ωB97M-V/SMD//B3LYP-D4 gives the cleavage of the Mo–O bond by aqueous HF₂⁻ in the MoO₂(OH)-OMoO₂OH cluster model of MoO₃ (6 extra explicit H2O, [etchant] = 1 M, incoming ligand coordinates to the metal first) (remark: this method missed its lab check; includes the metal's uptake of water; the metal may hold too few waters; forms with a further bridge, which can be much lower, were left out) a product complex (PC) electronic energy relative to infinitely separated reactants of -115.6 kJ mol⁻¹.

ωB97M-V/SMD//B3LYP-D4 predicts that Si–O bond breaking in Si(OH)₃-OAl(OH)₂(H₂O) (a cluster representing aluminum silicate) via H₃O⁺-assisted hydrolysis in water (with 3 extra explicit water molecules and 1 M etchant, via an associative route) (remark: this method missed its lab check; includes the metal's uptake of water; the metal may hold too few waters; forms with a further bridge, which can be much lower, were left out) has a product complex (PC) electronic energy relative to infinitely separated reactants of -85.7 kJ mol⁻¹.

ωB97M-V/SMD//B3LYP-D4 predicts that the aqueous cleavage of the In-P bond of In(OH)2(H2O)-PH2 (a cluster model of InP) by water (1 further explicit water, in pure water, hydrolysis) (remark: this method missed its lab check; includes the metal's uptake of water; the metal may hold too few waters) has a product complex (PC) electronic energy relative to infinitely separated reactants of 3.1 kJ mol⁻¹.

ωB97M-V/SMD//B3LYP-D4 gives the aqueous cleavage of the Sn-O bond of Sn(OH)3-OSn(OH)3 (a cluster model of SnO2) by HF2⁻ (2 further explicit waters, etchant at 1 mol/L, a path on which the metal first binds the new group) (remark: this method missed its lab check; includes the metal's uptake of water; the metal may hold too few waters; forms with a further bridge, which can be much lower, were left out) a product complex (PC) electronic energy relative to infinitely separated reactants of -182.9 kJ mol⁻¹.